DFT results

PBE0-D3(BJ)//ωB97X-D3(BJ) predicts that the protolytic elimination of HBr from MoO2Br2 + CH3SH to form MoO2(CH3S)Br in the gas phase (remark: the same calculation in ωB97M-V missed its lab check on activation energies) has an enthalpy barrier at 298 K with respect to the free reactants on the singlet potential energy surface of 43.9 kJ/mol.